r2SCAN+rVV10 gives a substrate-free HfO₂ film 6 cation layers thick, cut parallel to the (001) plane of the monoclinic P21/c crystal (2×1 cell, bare, doped with 1 Nb for Hf and 1 N for O per 53 Å² cell, dopants in the outermost cation layer) (remark: this method missed its lab check) an E_seg (vs. film center, < 0 favorable) of -0.752 eV per Nb.